Computed values

When a Mo_Y center in A-type yttrium oxide (P-3m1, #164) (1 of 12 replaced) is calculated with vdW-DF-C09 (remark: doubtful), the computed widest band gap in the vicinity of the Fermi level is 1.802 eV. Experimentally, undoped Y2O3 (cubic, Ia-3) has a band gap of 5.6 eV. We ran DFT (PBEsol) on a V_Mn^0 center in a sheet of manganese disulfide (simulation box of 36 atoms) and found that its net μ_spin per cell is 29.03 Bohr magnetons and its highest spin magnetic moment among all atomic sites is 2.756 Bohr magnetons. We ran PBEsol+DMFT on GaZnRhIr (F-43m, #216) and found that its maximum PM-phase persistent d-shell moment is 0.036 Bohr magnetons, its max. d-shell μ_inst is 1.128 Bohr magnetons and its m*/m_band is 1.051. We ran DFT (r2SCAN) on PtRhW (I4mm, #107) and found that its average volume per atom is 14.9 Å³ per atom. We ran r2SCAN+rVV10 on RuNi2Cu (R3m) and found that its average volume per atom is 11.6 Å³ per atom. When a (110) slab of RhLaCa2 (Cmcm, #63) (11.2 Å thick) is calculated with hybrid DFT (HSE06), the density of states within about 0.2 eV of the Fermi energy is 0.581 states/eV per atom. We ran DFT (r2SCAN) on Sc substituting for In in InBi (P4/nmm) (1 in 16) (remark: doubtful: it relaxed to a cell whose proportions differ from the given one's by over 8%) and found that its density of states within about 0.4 eV of the Fermi energy is 0.341 states/eV per atom. We ran DFT (r2SCAN) on the (010) surface of Ag2HgSnS3Te (Cm) (8.2 Å film) and found that its ionization potential (IP) is 6.12 eV. When a Zn_Cu center in CuYOSe (P4/nmm, #129) (1 of 8 replaced) is calculated with DFT (r2SCAN), the unit cell dimension a is 3.883 Å, the unit cell dimension c is 8.851 Å, the mean dopant–neighbour distance over the 8 closest atoms is 2.686 Å and the change in average atomic volume is 1.894 %. When Be substituting for In in corundum-type In2O3 (R-3c) (1 in 12) is calculated with MS1 (remark: doubtful: it includes the strain energy of another functional's geometry), the ΔE_sub is 1.29 eV. We ran GFN1-xTB (tight binding) on a V_Si^0 center (next to 2 C) in Si3C (Cmcm, #63) (simulation box of 32 atoms) and found that its density of states within about 0.4 eV of the Fermi energy is 0.310 states/eV per atom. We ran MACE-MPA-0 (machine-learned potential) on AuMgCa4 (F-43m, #216) and found that its formation energy per atom is -0.37 eV/atom.